First-principles data

formula, system, theory, remark, atomic spin population (Voronoi partitioning) [electrons]
elemental silicon, "substitutional Co dopant, charge 0, spin 1/2, about C3v symmetry, nucleus: Si with 4 Si at 2.34 to 2.36 Å, 3.91 Å from the atom with the most spin, mean of 3 alike", PBEsol on HSE06 geometries, not fully relaxed; another electronic state than HSE06's; may be spin-contaminated, 0.030